FeCu7 (space group I4/mmm) / GGA-PBEsol (remark: without LO-TO splitting) / ω<sub>max</sub>(Γ) 267 1/cm
C<sub>34</sub>H<sub>28</sub>N<sub>4</sub> (space group C2/m) / r2SCAN+D3(BJ) (remark: without LO-TO splitting) / ω<sub>max</sub>(Γ) 3227 1/cm
RbLiSe (space group P4/nmm) / rev-vdW-DF2 (remark: without LO-TO splitting) / ω<sub>max</sub>(Γ) 370 1/cm
HfPd5Al4 (space group P4/mmm) / GGA-PBEsol (remark: without LO-TO splitting) / ω<sub>max</sub>(Γ) 324 1/cm
C<sub>8</sub>H<sub>18</sub>N<sub>2</sub>O<sub>4</sub> (space group C2/m), at 1.5 GPa / r2SCAN+D3(BJ) (remark: without LO-TO splitting) / ω<sub>max</sub>(Γ) 3156 1/cm
Zr<sub>6</sub>C (space group P-31m) / PET-OMAD-S (machine-learned potential) (remark: without LO-TO splitting) / ω<sub>max</sub>(Γ) 544 1/cm
TaCo<sub>2</sub>Al<sub>5</sub> (space group I4/mmm) / HISS+SOC (remark: without LO-TO splitting) / ω<sub>max</sub>(Γ) 413 1/cm
CuAu<sub>5</sub>In<sub>2</sub> (space group Pmm2) / MACE-MPA-0 (machine-learned potential) (remark: without LO-TO splitting) / ω<sub>max</sub>(Γ) 141 1/cm
Co<sub>6</sub>AgRu<sub>2</sub>Al<sub>6</sub> (space group Fmmm) / PET-OMat-S (machine-learned potential) (remark: without LO-TO splitting) / ω<sub>max</sub>(Γ) 337 1/cm
C<sub>4</sub>H<sub>8</sub>N<sub>10</sub>O<sub>8</sub> (space group P-1), at 1 GPa / r2SCAN+D3(BJ) (remark: without LO-TO splitting) / ω<sub>max</sub>(Γ) 3475 1/cm
Fe<sub>2</sub>AgMg<sub>3</sub> (space group P4/mmm) / EAM (force field) (remark: without LO-TO splitting) / ω<sub>max</sub>(Γ) 324 1/cm
Ti<sub>2</sub>Ir<sub>3</sub>Ni<sub>2</sub>Al<sub>3</sub> (space group P4mm) / PET-OMat-S (machine-learned potential) (remark: without LO-TO splitting) / ω<sub>max</sub>(Γ) 392 1/cm
Hf<sub>2</sub>CrZn (space group P4/mmm) / GGA-PBEsol (remark: without LO-TO splitting) / ω<sub>max</sub>(Γ) 218 1/cm
Cr<sub>5</sub>W<sub>2</sub> (space group I4/mmm) / PET-OMat-S (machine-learned potential) (remark: without LO-TO splitting) / ω<sub>max</sub>(Γ) 323 1/cm
Ca<sub>2</sub>La<sub>2</sub>CuAgO<sub>8</sub> (space group Amm2) / MACE-MPA-0 (machine-learned potential) (remark: without LO-TO splitting) / ω<sub>max</sub>(Γ) 648 1/cm
germanium (space group C2/m) / GGA-PBEsol (remark: without LO-TO splitting) / ω<sub>max</sub>(Γ) 301 1/cm [lab value: Ge (diamond, Fd-3m): highest zone-centre phonon 300.7 cm⁻¹ (single crystal, 298 K, Raman scattering)]